HSE predicts that antisite Al on the Cd sublattice (Al(Cd)) in rhombohedral AlCdSbTe [R3m] has a trap level Et − Ev (+1/0) of 1.77 eV and a trap depth Ec − Et (+1/0) of 0.01 eV.

HSE predicts that O replacing Sb (O(Sb)) in cubic Al3GaSb4 [P-43m] (remark: further charges may be stable) has a trap level Et − Ev (+1/-1) of 0.77 eV and a trap depth Ec − Et (+1/-1) of 0.36 eV.

r²SCAN predicts that orthorhombic HfO2 (hafnium(IV) oxide) [Pca21] has a closest Hf–O contact distance of 2.03 Å.

r2SCAN with HSE06 band edges predicts that C on N's site in Ca4TiN4 [P-1] (site 2i at 0.12 0.17 0.57, in the growth that favours it most) has a ΔEf(q = +1) with the Fermi energy at the VBM of 0.98 eV, a ΔEf(q = 0) with the Fermi energy at the VBM of 1.63 eV and a ΔEf(q = -1) with the Fermi energy at the VBM of 2.99 eV.

r2SCAN+rVV10 gives the monoclinic KLi2O3H3 (100) surface [P21/m] (terminated by H over O) a Δz of surface H (positive away from the slab center) of 0.21 Å.

r2SCAN with HSE06 band edges predicts that olivine-type Mg2GeSe4 has a p-type doping limit above the VBM of 0.14 eV and an n-type doping limit below the CBM of 0.33 eV.

r2SCAN+rVV10 predicts that Na2Zr(OH)6 [P-3] has a strain ε of the layer when freed from the bulk of 0.0 %, an interlayer distance in the bulk crystal of 4.68 Å and a shortest distance between atoms in adjacent layers of 1.98 Å.

r2SCAN with HSE06 band edges gives Er on Ba's site in Ba2Si [Pnma] (site 4c at 0.15 0.25 0.58, in the growth that favours it most) (remark: further charges may be stable) an E_form (EF at midgap) of 0.11 eV.